Simulation summary

DFT-r2SCAN gives RaAgSF in P4/nmm a lattice constant a of 4.338 Å and a lattice constant c of 9.528 Å. DFT-PBEsol gives a substitutional Sr impurity at the Rb site (Sr_Rb) in BiK2Rb in Fm-3m (1 in 8) a lattice constant a of 8.695 Å, a mean distance from the doped site to its 8 nearest neighbours of 3.629 Å and a change in volume per atom of 2.682 %. DFT-r2SCAN predicts that GaSrBa2 in P4/mmm has a lattice constant a of 4.183 Å, a lattice constant c of 10.79 Å, a density of 3.801 g/cm³, a mean distance to the nearest neighbour of 3.672 Å and a shortest distance between two atoms of 3.501 Å. DFT-PBEsol predicts that Co2Ni2Cu3 in R-3m has a lattice constant a of 2.469 Å and a lattice constant c of 42.84 Å.